Calculated properties

r²SCAN+rVV10 gives the reaction SiCl4(g) → SiCl3* + Cl* (dissociative adsorption) at two top atoms that face each other across a trough (bare Si and bare Si) on H-terminated Si(110) except at the reaction site (1.25 nm² cell) a transition-state interatomic distance of the Si–Si bond made in the reaction of 3.36 angstrom, a d(Cl–Si) at the TS (bond formed) of 2.66 angstrom, a TS bond length of the Si–Cl bond that is cleaved of 2.13 angstrom and a lower bound on the TS imaginary frequency of 123 cm⁻¹.